Simulation summary

When CaPdCuAl (space group R3m) is calculated with r2SCAN meta-GGA, the Bader partial charge averaged over Ca sites is 1.42 e, the Bader partial charge averaged over Pd sites is -1.95 e, the Bader partial charge averaged over Cu sites is -0.87 e and the Bader partial charge averaged over Al sites is 1.40 e.

When Cu₂LaSi (space group R-3m, rhombohedral) is calculated with r2SCAN meta-GGA, the Bader partial charge averaged over La sites is 1.39 e, the Bader partial charge averaged over Cu sites is -0.48 e and the Bader partial charge averaged over Si sites is -0.44 e.

When NiN₂S₂ (space group C2/m, monoclinic) is calculated with r2SCAN+rVV10, the Bader partial charge averaged over Ni sites is 0.75 e, the Bader partial charge averaged over N sites is -0.01 e and the Bader partial charge averaged over S sites is -0.37 e.

We ran r2SCAN meta-GGA on Ti3Ni2Pd2As4 (space group Pm) and found that its Bader partial charge averaged over Ti sites is 1.46 e, its Bader partial charge averaged over Ni sites is -0.13 e, its Bader partial charge averaged over Pd sites is -0.41 e and its Bader partial charge averaged over As sites is -0.82 e.